Simulation summary

When TlHSiF6 (P1) is calculated with PBEsol (remark: doubtful), the average volume per atom is 16.4 Å³/atom.
We ran HSE06 on TiRuPt (P63/mmc) and found that its DOS near E_F (about ±0.2 eV) is 0.401 states/eV per atom.
We ran r2SCAN+D3(BJ) on HfSn3S3Se5 (P3m1) (+1.5% uniaxial strain along [11-20], other dimensions held) and found that its average nearest-neighbor distance is 2.632 Å, its shortest center-to-vertex distance in the Sn coordination polyhedron is 2.593 Å and its longest center-to-vertex distance in the Sn coordination polyhedron is 2.704 Å.
We ran HSE06 on rock-salt HfN (Fm-3m) (+1.8% shear strain between [001] and [110]) (remark: without LO-TO splitting) and found that its highest Γ-point phonon frequency is 510 cm-1.